First-principles data

Q: What does scalar-relativistic LDA give for the isolated neutral H–Hf diatomic system (lowest electronic state found, classical scattering, repulsive part of the potential, vs. center-of-mass energy) (remark: not checked against measurements)?
A: The momentum transfer cross-section σ_mt at a collision energy of 100 eV is 1.17 Å², the momentum transfer cross-section σ_mt at a collision energy of 300 eV is 0.568 Å², the momentum transfer cross-section σ_mt at a collision energy of 1000 eV is 0.222 Å² and the momentum transfer cross-section σ_mt at a collision energy of 3000 eV is 0.0821 Å².